Within ωB97M-V//ωB97X-D3(BJ), the gas-phase dissociation Si(nPr)Cl3⁺ → Si(nPr)Cl2 + Cl⁺ (remark: not checked against measurements) is found to have a dissociation energy at 0 K of 7.82 eV.